Calculated properties

orthorhombic SrGe₂B₂O₈ (#62); r2SCAN (remark: without LO-TO splitting); highest-frequency Γ mode without LO–TO splitting 1116 cm^-1